First-principles data

| crystal | symmetry | method | remark | result |
|---|---|---|---|---|
| HoB3O6 | R-3 | HSE06 | 4f levels left out | theoretical bandgap 7.18 eV |
| Sc3HfPt4PbBi3 | P-43m | r2SCAN | - | magnetic moment 0.00 μB per atom |